First-principles data

formula	space group	case	theory	remark	maximum site-projected spin moment [Bohr magnetons]
wolframite-type ScTaO4	-	Br substitutional on O (next to 2 Sc and 1 Ta), 1 out of 16	optB88-vdW	doubtful: differences from other cells or methods may come from unequal k-meshes, smearings or other settings	0.457
Cs2Sb	Pnma	neutral Cs vacancy (11-fold site), 48-atom supercell	PBEsol	doubtful: the result may have an error that comes from the set-up or the analysis	0.027